compound, system, method, remark, onset energy of the oxygen K-edge NEXAFS spectrum at the 0.25 Mb level [eV], centre of gravity of the oxygen K-edge X-ray absorption spectrum over 528–548 eV [eV], "E_peak (O K-edge XAS, peak 1 of 3) [eV]", O K-edge absorption peak energy (2nd of 3 peaks) [eV], energy position of peak 3 of 3 in the O K-edge absorption spectrum [eV]
low-density a-InGaZnO4 (ρ = 4.75 g/cm³), "O atom (of a hydroxyl; neighbours In at 2.23 Å (which has 5 O), In at 2.26 Å (5 O), Zn at 2.37 Å (4 O); H at 0.966 Å; 0.97 Å from the defect) at interstitial H (charge +1; as a hydroxyl; nearest metals In at 2.7 Å, In at 2.8 Å, Zn at 2.9 Å, In at 3.2 Å and In at 3.6 Å), 1 eV broadening, energies calibrated against the measured ZnO peak", LAK with a full core hole on r²SCAN geometries, such values missed their lab check; a learned potential made the glass; includes a lasting rearrangement of the glass, 532.57, 538.67, 534.4, 539.0, 541.3